Computed values

Calculations on orthorhombic scandium sesquiselenide (Sc2Se3) (space group Fddd, No. 70) with r²SCAN+SOC (remark: The undoped crystal's own electrons and holes change the coefficient by 10 μV/K or more up to 10¹⁸ per cm³ at 900 K, and the second set's often at heavier doping and lower temperature too. Those values hang on the gap, and on giving electrons and holes the same relaxation time. r2SCAN usually makes a gap too narrow. HSE06 gives these bands a gap of 1.30 eV) yield a undoped conductivity over relaxation time (a, 600 K) of 0.0022 ×10¹⁸ per Ω m s, a undoped conductivity over relaxation time (a, 900 K) of 0.061 ×10¹⁸ per Ω m s, a undoped conductivity over relaxation time (b, 600 K) of 0.0023 ×10¹⁸ per Ω m s, a undoped conductivity over relaxation time (b, 900 K) of 0.060 ×10¹⁸ per Ω m s, a undoped conductivity over relaxation time (c, 600 K) of 0.0021 ×10¹⁸ per Ω m s and a undoped conductivity over relaxation time (c, 900 K) of 0.055 ×10¹⁸ per Ω m s.
Calculations on tetragonal In2AlP3 (space group I-4m2, No. 119) with r²SCAN+SOC yield a undoped conductivity over relaxation time (a, 900 K) of 0.00012 ×10¹⁸ per Ω m s and a undoped conductivity over relaxation time (c, 900 K) of 7.4e-05 ×10¹⁸ per Ω m s.
Calculations on InTe (space group R-3m) with r²SCAN+SOC (remark: The undoped crystal's own electrons and holes change the coefficient by 10 μV/K or more up to 10¹⁸ per cm³ at 600 K and up to 10¹⁹ at 900 K, and the second set's often at heavier doping and lower temperature too. Those values hang on the gap, and on giving electrons and holes the same relaxation time. r2SCAN usually makes a gap too narrow. HSE06 gives these bands a gap of 0.84 eV) yield a undoped conductivity over relaxation time (300 K) of 4.7e-05 ×10¹⁸ per Ω m s, a undoped conductivity over relaxation time (600 K) of 0.025 ×10¹⁸ per Ω m s and a undoped conductivity over relaxation time (900 K) of 0.26 ×10¹⁸ per Ω m s.
Calculations on orthorhombic potassium monophosphide (KP) (space group P212121, No. 19) with r²SCAN+SOC yield a undoped conductivity over relaxation time (a, 900 K) of 0.0037 ×10¹⁸ per Ω m s, a undoped conductivity over relaxation time (b, 900 K) of 0.00044 ×10¹⁸ per Ω m s and a undoped conductivity over relaxation time (c, 900 K) of 0.00097 ×10¹⁸ per Ω m s.
With r²SCAN+SOC, we obtain for tetragonal ErBi2O4Cl (space group P4/mmm, No. 123) a undoped conductivity over relaxation time (900 K) of 0.00015 ×10¹⁸ per Ω m s.
Calculations on monoclinic BiSnBS4 (space group P21, No. 4) with HSE06+SOC yield a undoped conductivity over relaxation time (900 K) of 0.00012 ×10¹⁸ per Ω m s.
With HSE06+SOC, we obtain for rhombohedral CaBi2Se4 (space group R-3m, No. 166) a undoped conductivity over relaxation time (300 K) of 1.1e-05 ×10¹⁸ per Ω m s, a undoped conductivity over relaxation time (600 K) of 0.0087 ×10¹⁸ per Ω m s and a undoped conductivity over relaxation time (900 K) of 0.098 ×10¹⁸ per Ω m s.
Calculations on cubic Sn3As4 (space group P-43m, No. 215) with HSE06+SOC yield a undoped conductivity over relaxation time (600 K) of 0.00034 ×10¹⁸ per Ω m s and a undoped conductivity over relaxation time (900 K) of 0.022 ×10¹⁸ per Ω m s.
Calculations on orthorhombic palladium phosphide sulfide (PdPS) (space group Pbcn, No. 60) with HSE06+SOC yield a undoped conductivity over relaxation time (900 K) of 0.00034 ×10¹⁸ per Ω m s.
With r²SCAN+SOC, we obtain for o-silicon monophosphide a undoped conductivity over relaxation time (a, 900 K) of 0.0028 ×10¹⁸ per Ω m s, a undoped conductivity over relaxation time (b, 900 K) of 0.0017 ×10¹⁸ per Ω m s and a undoped conductivity over relaxation time (c, 900 K) of 0.0012 ×10¹⁸ per Ω m s.
Calculations on tetragonal ZrGeTe (space group P4/nmm, No. 129) with HSE06+SOC yield a undoped conductivity over relaxation time (300 K) of 260 ×10¹⁸ per Ω m s, a undoped conductivity over relaxation time (600 K) of 250 ×10¹⁸ per Ω m s and a undoped conductivity over relaxation time (900 K) of 250 ×10¹⁸ per Ω m s.
Calculations on rhombohedral AlSiS (space group R-3m, No. 166) with HSE06+SOC yield a undoped conductivity over relaxation time (a, 900 K) of 0.0020 ×10¹⁸ per Ω m s and a undoped conductivity over relaxation time (c, 900 K) of 0.00057 ×10¹⁸ per Ω m s.
With HSE06+SOC, we obtain for tetragonal ordered Hg0.5Zn0.5S (space group P-4m2, No. 115) a undoped conductivity over relaxation time (900 K) of 0.00042 ×10¹⁸ per Ω m s.
Calculations on trigonal Ag2Sc2TiS6 (space group P-31m, No. 162) with HSE06+SOC yield a undoped conductivity over relaxation time (600 K) of 5.4e-05 ×10¹⁸ per Ω m s and a undoped conductivity over relaxation time (900 K) of 0.0064 ×10¹⁸ per Ω m s.
With HSE06+SOC, we obtain for AgCuTiTe3 (space group C2/m) a undoped conductivity over relaxation time (third, 300 K) of 0.00033 ×10¹⁸ per Ω m s, a undoped conductivity over relaxation time (third, 600 K) of 0.068 ×10¹⁸ per Ω m s and a undoped conductivity over relaxation time (third, 900 K) of 0.47 ×10¹⁸ per Ω m s.
With r²SCAN+SOC, we obtain for tetragonal CuIn2PS2 (space group I-4m2, No. 119) (remark: The undoped crystal's own electrons and holes change the coefficient by 10 μV/K or more up to 10¹⁸ per cm³ at 300 K, up to 10¹⁹ at 600 K and up to 10²⁰ at 900 K, and the second set's often at heavier doping and lower temperature too. Those values, of which some even have their sign reversed, hang on the gap, and on giving electrons and holes the same relaxation time. r2SCAN usually makes a gap too narrow. HSE06 gives these bands a gap of 0.97 eV) a undoped conductivity over relaxation time (300 K) of 0.026 ×10¹⁸ per Ω m s, a undoped conductivity over relaxation time (600 K) of 0.51 ×10¹⁸ per Ω m s and a undoped conductivity over relaxation time (900 K) of 1.7 ×10¹⁸ per Ω m s.
With r²SCAN+SOC, we obtain for BaCdPF (space group P4/nmm) a undoped conductivity over relaxation time (a, 900 K) of 0.0019 ×10¹⁸ per Ω m s and a undoped conductivity over relaxation time (c, 900 K) of 0.00013 ×10¹⁸ per Ω m s.
Calculations on monoclinic Cu2ZrTeSe2 (space group C2/m, No. 12) with r²SCAN+SOC (remark: The undoped crystal's own electrons and holes change the coefficient by 10 μV/K or more up to 10¹⁸ per cm³ at 300 K, up to 10¹⁹ at 600 K and up to 10²⁰ at 900 K, and the second set's often at heavier doping and lower temperature too. Those values hang on the gap, and on giving electrons and holes the same relaxation time. r2SCAN usually makes a gap too narrow. HSE06 gives these bands a gap of 0.57 eV) yield a undoped conductivity over relaxation time (best conducting, 300 K) of 0.10 ×10¹⁸ per Ω m s, a undoped conductivity over relaxation time (best conducting, 600 K) of 1.9 ×10¹⁸ per Ω m s, a undoped conductivity over relaxation time (best conducting, 900 K) of 5.8 ×10¹⁸ per Ω m s, a undoped conductivity over relaxation time (second, 300 K) of 0.023 ×10¹⁸ per Ω m s, a undoped conductivity over relaxation time (second, 600 K) of 0.40 ×10¹⁸ per Ω m s and a undoped conductivity over relaxation time (second, 900 K) of 1.3 ×10¹⁸ per Ω m s.
Calculations on CdSiSb2 (space group I-42d) with HSE06+SOC yield a undoped conductivity over relaxation time (600 K) of 0.00057 ×10¹⁸ per Ω m s and a undoped conductivity over relaxation time (900 K) of 0.021 ×10¹⁸ per Ω m s.
Calculations on monoclinic InAsTe3 (space group P21/m, No. 11) with r²SCAN+SOC (remark: The undoped crystal's own electrons and holes change the coefficient by 10 μV/K or more up to 10²⁰ per cm³ at 300 K, up to 10²¹ at 600 K and up to 10²¹ at 900 K, and the second set's often at heavier doping and lower temperature too. Those values, of which some even have their sign reversed, hang on the overlap, and on giving electrons and holes the same relaxation time. r2SCAN can close a real gap. HSE06 gives these bands a gap of 0.09 eV) yield a undoped conductivity over relaxation time (best conducting, 300 K) of 6.0 ×10¹⁸ per Ω m s, a undoped conductivity over relaxation time (best conducting, 600 K) of 12 ×10¹⁸ per Ω m s, a undoped conductivity over relaxation time (best conducting, 900 K) of 22 ×10¹⁸ per Ω m s, a undoped conductivity over relaxation time (second, 300 K) of 4.3 ×10¹⁸ per Ω m s, a undoped conductivity over relaxation time (second, 600 K) of 8.1 ×10¹⁸ per Ω m s and a undoped conductivity over relaxation time (second, 900 K) of 14 ×10¹⁸ per Ω m s.
With HSE06+SOC, we obtain for orthorhombic discandium trisulfide (Sc2S3) (space group Fddd, No. 70) a undoped conductivity over relaxation time (900 K) of 4.8e-05 ×10¹⁸ per Ω m s.
Calculations on tetragonal CaAgSeF (space group P4/nmm, No. 129) with r²SCAN+SOC yield a undoped conductivity over relaxation time (900 K) of 0.00073 ×10¹⁸ per Ω m s.
Calculations on orthorhombic YCuSnSe2S (space group Cmcm, No. 63) with r²SCAN+SOC yield a undoped conductivity over relaxation time (900 K) of 0.0018 ×10¹⁸ per Ω m s.
Calculations on gamma′-gallium monoselenide (space group R-3m, No. 166) with HSE06+SOC yield a undoped conductivity over relaxation time (900 K) of 0.00013 ×10¹⁸ per Ω m s.